DFT results

crystal & space group & system & theory & ML-potential V_Ba hopping barrier E$_{mig}$ for the easiest percolating pathway [eV] \\
\hline
ordered Ba$_{0.5}$Ca$_{0.5}$B$_{2}$C$_{2}$ & P4/nbm & ion: Ba, by: vacancy, directions: 1 & a learned potential (on structures that it relaxed and DFT didn't) & 1.13 \\